Calculated properties

Compound	Case	Functional	Remark	net number of Co atoms deposited per unit area per cycle at 200 °C [atoms/nm²]
Co growth on Co(0001) by thermal ALD, half-cycle A: Co(CO)₃(NO), half-cycle B: (CH₃)₃CNH₂	doses: 10 Pa for 2 s then 100 Pa for 10 s, with 5 s purges	a mean-field microkinetic model on optB88-vdW//rev-vdW-DF2 (worse than guessing on published processes)	this model missed its lab check; the model has no sink for the precursor's carbon, so any that stays limits growth; self-limited growth, with solid CoN (which is unstable to its elements at 300 °C, and so stands for an impure film) favoured	0.35